DFT results

## BiHgSn2F4 (space group P-1), ISPIN = 1
r²SCAN results
calculated E_gap: 1.0 eV